How well do first-principles methods describe YSBr (Pmmn)?

### Density
| source | value | notes |
|---|---|---|
| rVV10 | 3.803 g/cm³ | calculated |
| r2SCAN+rVV10 | 3.82 g/cm³ | calculated |
| DFT-r2SCAN | 3.59 g/cm³ | calculated |
| r2SCAN+D4 | 3.74 g/cm³ | calculated |
| HSE06+D3 | 3.98 g/cm³ | calculated |
| rev-vdW-DF2 | 3.79 g/cm³ | calculated |
| optB86b-vdW | 3.84 g/cm³ | calculated |
| measured | 3.79 g/cm³ | FeOCl type, X-ray density |